r2SCAN+rVV10 run on slab model of the orthorhombic Pca21 ZrO2 (011) surface (free-standing, 6 cation layers), polar c axis, 38 Å² surface cell with 3 H2O adsorbed per face and 1 H⁺ moved from the P+ face to the P− face (remark: not checked against measurements) finished: spacing between cation layers 1 and 2 (counted from the polarization's positive face) = 1.668 Å, spacing between cation layers 2 and 3 (counted from the polarization's positive face) = 1.851 Å, spacing between cation layers 3 and 4 (counted from the polarization's positive face) = 1.774 Å, spacing between cation layers 4 and 5 (counted from the polarization's positive face) = 1.813 Å, spacing between cation layers 5 and 6 (counted from the polarization's positive face) = 1.716 Å
r2SCAN+rVV10 run on slab model of the orthorhombic Pca21 HfO2 (011) surface (free-standing, 8 cation layers), polar c axis, coverage of 3 H2O per 37 Å² on each face (remark: not checked against measurements) finished: spacing between cation layers 1 and 2 (counted from the polarization's positive face) = 1.637 Å, spacing between cation layers 2 and 3 (counted from the polarization's positive face) = 1.834 Å, spacing between cation layers 3 and 4 (counted from the polarization's positive face) = 1.789 Å, spacing between cation layers 4 and 5 (counted from the polarization's positive face) = 1.794 Å, spacing between cation layers 5 and 6 (counted from the polarization's positive face) = 1.791 Å, spacing between cation layers 6 and 7 (counted from the polarization's positive face) = 1.757 Å